Simulation summary

Crystal  Theory  C-C distance in the transition state (breaking bond) [Å]  Magnitude of the transition state's imaginary frequency (rigid slab) [cm-1]  Net Bader charge on the adsorbate in the transition state [e]  Zero-point correction to the forward barrier [eV]
loss of a C atom from CCC* to the Si-terminated Mo3Si(110) surface, leaving C2* + C*  rev-vdW-DF2  2.06  367  -2.95  -0.10